Simulation summary

Calculations on a zinc vacancy next to a tin-for-gallium substitution in InGaZnO4 (indium gallium zinc oxide) (space group P2/m) (Ga and Zn ordered in rows, charge 0, spin 1/2, about C1 symmetry) with r2SCAN on HSE06 geometries (remark: this charge is never the stable one) yield a combined contribution of all gallium atoms to the net spin magnetisation of -0.01 electrons, a combined contribution of all indium atoms to the net spin magnetisation of -0.02 electrons, a combined contribution of all oxygen atoms to the net spin magnetisation of 1.00 electrons, a combined contribution of all tin atoms to the net spin magnetisation of 0.00 electrons and a combined contribution of all zinc atoms to the net spin magnetisation of 0.02 electrons.
With DD-PBE0 on HSE06 geometries, we obtain for a nickel-for-gallium substitution in hexagonal GaN (charge -1, spin 1, about C1 symmetry) a combined contribution of all gallium atoms to the net spin magnetisation of 0.03 electrons, a combined contribution of all nitrogen atoms to the net spin magnetisation of 0.29 electrons and a combined contribution of all nickel atoms to the net spin magnetisation of 1.68 electrons.
Calculations on a phosphorus–gallium divacancy in zinc-blende GaP (space group F-43m) (charge +2, spin 1, about Cs symmetry) with r2SCAN on HSE06 geometries yield a combined contribution of all gallium atoms to the net spin magnetisation of 0.18 electrons and a combined contribution of all phosphorus atoms to the net spin magnetisation of 1.82 electrons.
Calculations on a gallium vacancy next to a titanium-for-gallium substitution in β-Ga2O3 (charge 0, spin 1, on the Ga site with 4 O at a mean 1.84 Å and the Ga site with 4 O at a mean 1.84 Å, about C2h symmetry) with PBEsol on HSE06 geometries yield a combined contribution of all gallium atoms to the net spin magnetisation of -0.03 electrons, a combined contribution of all oxygen atoms to the net spin magnetisation of 2.03 electrons and a combined contribution of all titanium atoms to the net spin magnetisation of 0.00 electrons.
With PBEsol on HSE06 geometries, we obtain for the gallium–vacancy pair in c-Si (charge 0, spin 1/2, about Cs symmetry) a combined contribution of all gallium atoms to the net spin magnetisation of 0.01 electrons and a combined contribution of all silicon atoms to the net spin magnetisation of 0.99 electrons.
With r2SCAN on HSE06 geometries, we obtain for Ga on Ti's site in rutile TiO2 (space group P42/mnm) (charge +1, spin 1, about Cs symmetry) a combined contribution of all gallium atoms to the net spin magnetisation of -0.01 electrons, a combined contribution of all oxygen atoms to the net spin magnetisation of 2.15 electrons and a combined contribution of all titanium atoms to the net spin magnetisation of -0.14 electrons.
Calculations on a nitrogen-for-oxygen substitution next to a gallium-for-silicon substitution in low quartz (SiO2) (charge 0, spin 1, about C1 symmetry) with DD-PBE0 on HSE06 geometries yield a combined contribution of all gallium atoms to the net spin magnetisation of 0.00 electrons, a combined contribution of all nitrogen atoms to the net spin magnetisation of 1.86 electrons, a combined contribution of all oxygen atoms to the net spin magnetisation of 0.13 electrons and a combined contribution of all silicon atoms to the net spin magnetisation of 0.01 electrons.
With HSE06 hybrid DFT, we obtain for a gallium-for-tin substitution in rutile SnO2 (charge +1, spin 1, about C2v symmetry) a combined contribution of all gallium atoms to the net spin magnetisation of -0.01 electrons, a combined contribution of all oxygen atoms to the net spin magnetisation of 2.04 electrons and a combined contribution of all tin atoms to the net spin magnetisation of -0.03 electrons.